{"formula": "cadmium beryllium tin oxide Cd7Be8SnO16", "sg": "I-4, No. 82", "xc": "a learned potential, harmonic, on a structure that the potential relaxed and DFT didn't", "lowest Γ-point optical phonon frequency from a machine-learned potential (negative if imaginary) [cm⁻¹]": 42, "highest Γ-point phonon frequency without LO-TO splitting (machine-learning potential) [cm⁻¹]": 787, "lowest cell-doubling zone-boundary phonon frequency (MLIP, imaginary modes shown as negative) [cm⁻¹]": -26, "frequency of the most unstable phonon mode with a machine-learned interatomic potential (negative, or 0 if all modes are stable) [cm⁻¹]": -26, "MLIP maximum phonon frequency [cm⁻¹]": 842}
{"formula": "Ca2PN3", "sg": "Cmce, No. 64", "xc": "a learned potential, harmonic, on a structure that the potential relaxed and DFT didn't", "lowest Γ-point optical phonon frequency from a machine-learned potential (negative if imaginary) [cm⁻¹]": 111, "highest Γ-point phonon frequency without LO-TO splitting (machine-learning potential) [cm⁻¹]": 1141, "lowest cell-doubling zone-boundary phonon frequency (MLIP, imaginary modes shown as negative) [cm⁻¹]": 64, "frequency of the most unstable phonon mode with a machine-learned interatomic potential (negative, or 0 if all modes are stable) [cm⁻¹]": 0, "MLIP maximum phonon frequency [cm⁻¹]": 1153, "mean phonon frequency ⟨ω⟩ (MLIP) [cm⁻¹]": 450}
{"formula": "CaGeN2", "sg": "I-42d", "xc": "a learned potential, harmonic, on a structure that the potential relaxed and DFT didn't", "lowest Γ-point optical phonon frequency from a machine-learned potential (negative if imaginary) [cm⁻¹]": 144, "highest Γ-point phonon frequency without LO-TO splitting (machine-learning potential) [cm⁻¹]": 802, "lowest cell-doubling zone-boundary phonon frequency (MLIP, imaginary modes shown as negative) [cm⁻¹]": -45, "frequency of the most unstable phonon mode with a machine-learned interatomic potential (negative, or 0 if all modes are stable) [cm⁻¹]": -45, "MLIP maximum phonon frequency [cm⁻¹]": 869}
{"formula": "gadolinium copper oxide GdCuO3", "sg": "R-3c, No. 167", "xc": "a learned potential, harmonic, on a structure that the potential relaxed and DFT didn't", "lowest Γ-point optical phonon frequency from a machine-learned potential (negative if imaginary) [cm⁻¹]": 44, "highest Γ-point phonon frequency without LO-TO splitting (machine-learning potential) [cm⁻¹]": 641, "lowest cell-doubling zone-boundary phonon frequency (MLIP, imaginary modes shown as negative) [cm⁻¹]": 42, "frequency of the most unstable phonon mode with a machine-learned interatomic potential (negative, or 0 if all modes are stable) [cm⁻¹]": 0, "MLIP maximum phonon frequency [cm⁻¹]": 641, "mean phonon frequency ⟨ω⟩ (MLIP) [cm⁻¹]": 310}
{"formula": "lead titanium oxide Pb2Ti3O8", "sg": "C2/m, No. 12", "xc": "a learned potential, harmonic, on a structure that the potential relaxed and DFT didn't", "lowest Γ-point optical phonon frequency from a machine-learned potential (negative if imaginary) [cm⁻¹]": 73, "highest Γ-point phonon frequency without LO-TO splitting (machine-learning potential) [cm⁻¹]": 693, "lowest cell-doubling zone-boundary phonon frequency (MLIP, imaginary modes shown as negative) [cm⁻¹]": -27, "frequency of the most unstable phonon mode with a machine-learned interatomic potential (negative, or 0 if all modes are stable) [cm⁻¹]": -32, "MLIP maximum phonon frequency [cm⁻¹]": 738}
{"formula": "hexagonal Ti6Sn5", "xc": "a learned potential, harmonic, on a structure that the potential relaxed and DFT didn't", "lowest Γ-point optical phonon frequency from a machine-learned potential (negative if imaginary) [cm⁻¹]": 60, "highest Γ-point phonon frequency without LO-TO splitting (machine-learning potential) [cm⁻¹]": 305, "lowest cell-doubling zone-boundary phonon frequency (MLIP, imaginary modes shown as negative) [cm⁻¹]": 53, "frequency of the most unstable phonon mode with a machine-learned interatomic potential (negative, or 0 if all modes are stable) [cm⁻¹]": 0, "MLIP maximum phonon frequency [cm⁻¹]": 305, "mean phonon frequency ⟨ω⟩ (MLIP) [cm⁻¹]": 169}
{"formula": "PbMg15Ta8N24", "sg": "P1", "xc": "a learned potential, harmonic, on a structure that the potential relaxed and DFT didn't", "lowest Γ-point optical phonon frequency from a machine-learned potential (negative if imaginary) [cm⁻¹]": 61, "highest Γ-point phonon frequency without LO-TO splitting (machine-learning potential) [cm⁻¹]": 882, "lowest cell-doubling zone-boundary phonon frequency (MLIP, imaginary modes shown as negative) [cm⁻¹]": 41, "frequency of the most unstable phonon mode with a machine-learned interatomic potential (negative, or 0 if all modes are stable) [cm⁻¹]": 0, "MLIP maximum phonon frequency [cm⁻¹]": 894, "mean phonon frequency ⟨ω⟩ (MLIP) [cm⁻¹]": 398}
{"formula": "Hf2(CN2)N2", "sg": "P-3m1, No. 164", "xc": "a learned potential, harmonic, on a structure that the potential relaxed and DFT didn't", "lowest Γ-point optical phonon frequency from a machine-learned potential (negative if imaginary) [cm⁻¹]": 116, "highest Γ-point phonon frequency without LO-TO splitting (machine-learning potential) [cm⁻¹]": 2093, "lowest cell-doubling zone-boundary phonon frequency (MLIP, imaginary modes shown as negative) [cm⁻¹]": 15, "frequency of the most unstable phonon mode with a machine-learned interatomic potential (negative, or 0 if all modes are stable) [cm⁻¹]": 0, "MLIP maximum phonon frequency [cm⁻¹]": 2278, "mean phonon frequency ⟨ω⟩ (MLIP) [cm⁻¹]": 497}
{"formula": "Cu3CdNi4V16O48", "sg": "C2, No. 5", "case": "element: Cd", "xc": "a learned potential, harmonic, on a structure that the potential relaxed and DFT didn't", "lowest Γ-point optical phonon frequency from a machine-learned potential (negative if imaginary) [cm⁻¹]": 15, "highest Γ-point phonon frequency without LO-TO splitting (machine-learning potential) [cm⁻¹]": 1030, "lowest cell-doubling zone-boundary phonon frequency (MLIP, imaginary modes shown as negative) [cm⁻¹]": 31, "frequency of the most unstable phonon mode with a machine-learned interatomic potential (negative, or 0 if all modes are stable) [cm⁻¹]": 0, "MLIP maximum phonon frequency [cm⁻¹]": 1041, "mean phonon frequency ⟨ω⟩ (MLIP) [cm⁻¹]": 396}
{"formula": "BaZr5O11", "sg": "P21/c", "xc": "a learned potential, harmonic, on a structure that the potential relaxed and DFT didn't", "lowest Γ-point optical phonon frequency from a machine-learned potential (negative if imaginary) [cm⁻¹]": 50, "highest Γ-point phonon frequency without LO-TO splitting (machine-learning potential) [cm⁻¹]": 813, "lowest cell-doubling zone-boundary phonon frequency (MLIP, imaginary modes shown as negative) [cm⁻¹]": 34, "frequency of the most unstable phonon mode with a machine-learned interatomic potential (negative, or 0 if all modes are stable) [cm⁻¹]": 0, "MLIP maximum phonon frequency [cm⁻¹]": 856, "mean phonon frequency ⟨ω⟩ (MLIP) [cm⁻¹]": 351}
{"formula": "scandium oxyorthosilicate", "sg": "C2/c, No. 15", "xc": "a learned potential, harmonic, on a structure that the potential relaxed and DFT didn't", "lowest Γ-point optical phonon frequency from a machine-learned potential (negative if imaginary) [cm⁻¹]": 124, "highest Γ-point phonon frequency without LO-TO splitting (machine-learning potential) [cm⁻¹]": 1010, "lowest cell-doubling zone-boundary phonon frequency (MLIP, imaginary modes shown as negative) [cm⁻¹]": 71, "frequency of the most unstable phonon mode with a machine-learned interatomic potential (negative, or 0 if all modes are stable) [cm⁻¹]": 0, "MLIP maximum phonon frequency [cm⁻¹]": 1084, "mean phonon frequency ⟨ω⟩ (MLIP) [cm⁻¹]": 461}
{"formula": "iron cadmium arsenide FeCd11As24", "sg": "C222, No. 21", "xc": "a learned potential, harmonic, on a structure that the potential relaxed and DFT didn't", "lowest Γ-point optical phonon frequency from a machine-learned potential (negative if imaginary) [cm⁻¹]": 35, "highest Γ-point phonon frequency without LO-TO splitting (machine-learning potential) [cm⁻¹]": 269, "lowest cell-doubling zone-boundary phonon frequency (MLIP, imaginary modes shown as negative) [cm⁻¹]": 18, "frequency of the most unstable phonon mode with a machine-learned interatomic potential (negative, or 0 if all modes are stable) [cm⁻¹]": 0, "MLIP maximum phonon frequency [cm⁻¹]": 269, "mean phonon frequency ⟨ω⟩ (MLIP) [cm⁻¹]": 148}